Simulation summary

When one Ta atom on free-standing monolayer 1H-MoS2 with one S vacancy in the top face, under 2% biaxial tensile strain is calculated with r2SCAN+rVV10 (remark: not checked against measurements; from below, a trap on the path costs more to leave; leaving the opening costs more), the barrier to pass through the sheet from where it lands (from above) is 2.78 eV and the barrier to pass through the sheet from where it lands (from below) is 1.51 eV.